Calculated properties

With DFT-PBEsol, we obtain for As3 Ga1 In5 P1 Sb2 (P1) ((010) in-plane biaxial strain of -2.4%) a calculated band gap of 0.0 eV.